Calculated properties

When Y3PdCu2 in P4/mmm is calculated with PET-MAD-S 1.6 (machine-learned potential) (remark: without LO-TO splitting), the highest zone-center phonon is 164 cm⁻¹.
When In₄Se₃S in R3m (pressure: 2 GPa) is calculated with PET-MAD-S 1.6+D3(BJ) (machine-learned potential) (remark: without LO-TO splitting), the highest zone-center phonon is 287 cm⁻¹.